Computed values

| Compound | Space group | System | Theory | Remark | Result |
|---|---|---|---|---|---|
| beta-NbPd3 | - | relaxed using the r2SCAN functional, c the shortest axis and b the longest | r2SCAN + Boltzmann transport with a constant mean free path | this method missed its lab check; a component's sign depends on the scattering that is assumed; the bands' parts of the mean Hall coefficient nearly cancel, so unequal scattering could change even its sign; so anisotropic that a polycrystal's value can lie far from the mean | ordinary RH at 295 K (H ∥ a, low-field limit, negative if electron-like) 2.60 ×10⁻¹⁰ m³/C; low-field Hall coefficient R0 for H ∥ b at T = 295 K -2.33 ×10⁻¹⁰ m³/C; initial slope dρ_H/dB of the ordinary Hall resistivity at 295 K for B ∥ c (negative if electron-like) 4.22 ×10⁻¹⁰ m³/C; 295 K ordinary Hall coeff. (low field, avg. over directions, − for electrons, + for holes) 1.50 ×10⁻¹⁰ m³/C |
| gaseous [CdMe2]2 | - | - | PBE0-D3(BJ) | - | Cd-L bond length (L bound through C) 2.112 angstrom; intrinsic atomic orbital (IAO) charge of the central Cd atom 1.11 e; Bader partial charge on the Cd centre 0.72 e; internuclear distance between the central atoms 3.314 angstrom |
| the gas-phase dissociative ionization e⁻ + EtOH → CH2CH2OH⁺ (rearranged) + H + 2 e⁻ | - | parent molecule: ethanol | PBE0-D3(BJ)//ωB97X-D3(BJ) | - | reaction threshold energy from thermochemistry at 0 K 10.57 eV |
| supported W_3 cluster on NH2- and NH-covered β-Si3N4(10-10) (4.5 and 4.5 per nm², respectively) | - | lowest-energy structure found, unreacted with the surface | rev-vdW-DF2 | the same calculation in r2SCAN+rVV10 missed its lab check; may include a change of the surface itself; rests on an intact structure that is metastable against reacting with the surface | cluster binding energy per atom vs. separated adatoms on the surface (positive = bound) 3.35 eV; energy to remove one atom from the cluster as an isolated adatom 4.98 eV; formation energy per atom with respect to bulk metal 4.16 eV; per-atom atomization energy of the supported cluster, to free atoms and the bare surface 4.57 eV |
| RhAl | Pm-3m | antisite disorder, long-range order parameter 0.91, where 1 is ordered and 0 random | DFT (PBEsol) | - | typical spacing from one aluminum atom to the closest other aluminum atom 2.92 angstrom; typical separation of Al from its nearest Rh neighbour 2.53 angstrom; typical spacing from one rhodium atom to the closest other rhodium atom 2.94 angstrom |
| two-atom system of uncharged Tc and Sb in free space | - | lowest state found, E(AB) − E(A) − E(B) | scalar-relativistic Hartree-Fock | not checked against measurements | V(r = 0.35 Å) 8549.6 eV; V(r = 0.4 Å) 5878.7 eV; V(r = 0.45 Å) 4230.3 eV; V(r = 0.5 Å) 3145.1 eV; V(r = 0.6 Å) 1810.9 eV; V(r = 0.7 Å) 1044.6 eV |
| boron-doped HfO2, antipolar orthorhombic phase (Pbca), 12.5% of cation sites doped, 3.12% of oxygen sites vacant as compensation | - | 0 GPa, Hf28B4O62 quasirandom supercell, single configuration | r2SCAN meta-GGA | not checked against measurements | relative energy (polar Pca2_1 phase = 0) -10.8 meV per formula unit |
| rutile TiO2 | - | (111) epilayer, in-plane biaxial strain -0.5%, space group C2/m, rutile prototype axes a ≤ b, monodomain, strain clamped, T = 0 K | DFT-LDA | the same calculation in r2SCAN+rVV10 missed its lab check; functionals disagree over twofold along one direction; undoped rutile TiO2 comes out much too soft | mean static relative permittivity 211; out-of-plane static κ 268; total (electronic + ionic) dielectric constant along a 176; b-axis static k value 176; total (ionic + electronic) dielectric constant in the c direction 281 |
| the gas-phase dissociation SOBr → SO + Br | - | - | r2SCAN-D4//ωB97X-D3(BJ) | not checked against measurements | ΔE_diss(0 K) 1.96 eV |
| Cl/Si(100) at a coverage of 5.1 nm⁻² (substrate initially bare with p(2×2) buckled dimers) | - | recoil ejection of Cl from the surface, one trajectory with 5.105 eV imparted along the outward normal to the topmost atom, Cl, held to the surface by 1 Cl-Si bond, 1.18 nm² surface cell at 0 K | r2SCAN molecular dynamics | - | potential energy change at 10.13 fs 0.95 eV; potential energy change at 22.49 fs 2.15 eV; potential energy change at 37.92 fs 3.17 eV; potential energy change at 58.24 fs 3.93 eV; potential energy change at 82.09 fs 4.16 eV; potential energy change at 113.89 fs 4.33 eV |
| wurtzite AlN with La on 16.7% of the cation sites, with the dopants filling whole columns along c | - | stress-free, Al40La8N48 cell | HSE06 on r2SCAN+rVV10 geometries | this method missed its lab check | calculated band gap Eg (counting any defect levels) 3.73 eV |
| amorphous In-Ga oxide (In:Ga = 1:5) | - | O atom (bonded to 3 Ga; 1.73 Å from the defect) at interstitial H (charge -1; as a hydroxyl; nearest metals Ga at 2.6 Å, Ga at 2.6 Å, Ga at 2.7 Å, Ga at 2.8 Å and Ga at 2.8 Å) | r2SCAN meta-GGA | not checked against measurements; a learned potential made the glass; metals trap two of the electrons, and in HSE06 such forms are almost never as stable as charge +1; includes a lasting rearrangement of the glass; without the cell's charged background, about 0.2 eV higher per unit of positive charge; with the core hole its sign may differ | initial-state ΔBE(O 1s) vs. the O mean in the defect-free film 0.21 eV; initial-state O 1s core-level binding energy shift relative to the same atom in the defect-free structure 0.07 eV |